Computed values

Formula  System  Functional  Remark  CTL (+2/0) relative to the o-Hf0.5Zr0.5O2 VBM [eV]  Transition level below conduction band of orthorhombic Hf0.5Zr0.5O2 (+2/0) [eV]  Defect level (+2/0) above EV of a-SiO2 [eV]  E_CBM(a-SiO2) − ε(+2/0) [eV]
V_O near the orthorhombic Hf0.5Zr0.5O2(100)/amorphous SiO2 interface  4.4 Å into the amorphous SiO2 from interface 1, at a site bonded to 2 Si  HSE  one site in one model; not converged with the cell's size; this method missed its lab check  4.18  1.38  4.64  2.83